First-principles data

crystal	space group	case	method	remark	result
Ca2CoTeO6	P21/c	spin-restricted	GGA-PBEsol	-	energy relative to the ferromagnetically initialized state 314.1 meV per Co atom
Zn7Cu	Fmmm	-	DFT-LDA	doubtful: it relaxed to a cell whose proportions differ from the given one's by over 8%	lowest optical phonon frequency at Γ (imaginary shown as negative) 93.90 cm-1
SrCu2Se4	I41/a	-	r²SCAN	-	V/N 24.5 Å³/atom
Cu4CdHgBr8	Amm2	-	r²SCAN+D3(BJ)	-	orientationally averaged effective hole mass (harmonic average) 0.953 mₑ
ZnB2SiO6	R-3	-	GAM	doubtful	orientationally averaged effective hole mass (harmonic average) 1.673 mₑ
CdSn2Se2Te	I4/mmm	-	r²SCAN	-	calculated energy band gap 0.00 eV
TlIn4I5	R-3m	-	GGA-PBEsol	-	calculated energy band gap 0.97 eV
MgGa2Te4	C2	-	AM05	doubtful: it includes the strain energy of another functional's geometry	energy relative to the I-42m ordering -20.03 meV per atom
NbCo6Ti5	Cmmm	at 4 gigapascals	r²SCAN	-	total magnetic moment per atom 0.54 μB/atom
BeMnS2	I-42d	-	LAK	-	optical absorption threshold at 10 per micron 3.483 eV; reflectivity R(λ = 589 nm) 17.09 %; optical constant n at 589 nm 2.409; k at 589 nm 0.000; optical constant n at 193 nm 2.406; k at 193 nm 1.112
VFe3	I4/mmm	constrained to the VPt3 lattice	DFT-LDA	doubtful	average DOS within approximately ±0.2 eV of the Fermi level 1.432 states/eV per atom; mean magnitude of the group velocity on the Fermi surface 2.170 10⁵ m/s; electron spin polarization in an energy window around EF -70.08 %; largest atomic spin magnetic moment 2.406 Bohr magnetons
CsVN2	Fd-3m	-	r²SCAN	-	Hill shear modulus 49.68 GPa; VRH-averaged elastic modulus E 130.4 GPa; stiffness matrix element C11 160.8 GPa; stiffness matrix element C12 92.84 GPa; stiffness matrix element C44 64.06 GPa
GeO	-	sheet	GGA-PBEsol	-	average distance from each atom to its closest neighbor 2.071 Å; thickness between the outermost atoms 2.113 Å; lattice parameter along the a axis 3.564 Å; Ge-site bond length averaged over the 4 nearest neighbours 2.071 Å
Lu2IrCo	P4/mmm	-	BLYP	-	average DOS within approximately ±0.2 eV of the Fermi level 0.408 states/eV per atom; mean magnitude of the group velocity on the Fermi surface 5.449 10⁵ m/s; electron spin polarization in an energy window around EF 21.24 %; largest atomic spin magnetic moment 0.561 Bohr magnetons
UGa	Cmmm	Cmmm starting structure	LDA (VWN)	doubtful	largest atomic spin magnetic moment 0.001 Bohr magnetons
SrGa2P2	P63/mmc	constrained to the SrAl2P2 lattice	GGA-PBEsol	-	optical absorption threshold at 10 per micron 1.870 eV; reflectivity R(λ = 589 nm) 42.54 %; optical constant n at 589 nm 4.532; k at 589 nm 0.974; optical constant n at 193 nm 0.978; k at 193 nm 2.369
Zr3S2Se2Te2	P-3m1	-	BEEF-vdW	-	average DOS within approximately ±0.2 eV of the Fermi level 0.222 states/eV per atom
FeIr3	I4/mmm	-	SevenNet-l3i5 (machine-learned potential)	-	stiffness matrix element C44 163.0 GPa; VRH Poisson's ratio 0.336; speed of sound (longitudinal, polycrystalline) 4.909 km/s; polycrystalline transverse sound velocity 2.441 km/s; Debye characteristic temperature from elastic data 340.5 K
Ta6FeSb2	P-62m	-	GGA-PBEsol	-	lowest optical phonon frequency at Γ (imaginary shown as negative) 42.62 cm-1
BeMg4S5	R3m	-	r²SCAN	-	orientationally averaged effective hole mass (harmonic average) 0.759 mₑ
Ta4TiAl3	Fmmm	-	SevenNet-l3i5 (machine-learned potential)	-	V/N 17.1 Å³/atom
LiLuF4	P2/c	-	SevenNet-0+D3(BJ) (machine-learned potential)	without LO-TO splitting	maximum zone-center phonon frequency (no LO-TO splitting) 505 cm-1
Po3Bi2	R-3m	-	HSE06+D3(BJ)	doubtful: it includes the strain energy of another functional's geometry	formation energy from the elements -0.15 eV/atom
Tl3SeO3F3	R3m	-	mBJ	-	optical absorption threshold at 10 per micron 2.787 eV; reflectivity R(λ = 589 nm) 13.54 %; optical constant n at 589 nm 2.164; k at 589 nm 0.000; optical constant n at 193 nm 2.129; k at 193 nm 1.007
Al2SbAsS6Se2	P1	-	PET-MAD-S 1.6 (machine-learned potential)	without LO-TO splitting	maximum zone-center phonon frequency (no LO-TO splitting) 462 cm-1
Pb2ZnS3	I4/mmm	-	r²SCAN	-	formation energy from the elements -0.63 eV/atom
C6H8B2Te4	P-1	at 1 gigapascals	rVV10	-	V/N 15.0 Å³/atom
YPd4Cu2Si	R-3m	-	WC	-	average DOS within approximately ±0.2 eV of the Fermi level 0.471 states/eV per atom
Ta3ZnN	Cmcm	-	r²SCAN	-	largest Zn–ligand distance in the first coordination shell 2.730 Å
MnPd	P4/mmm	-	GGA-PBEsol	not the ground state	total magnetic moment per atom 2.18 μB/atom
NbMo2S3Se3	P3m1	[1-100] axis strained by +1%, remaining dimensions unchanged	r²SCAN+rVV10	-	calculated energy band gap 0.00 eV
Rb2Li2RhO4	C2/m	on the lattice of K2Li2RhO4	GGA-PBEsol	-	calculated energy band gap 0.00 eV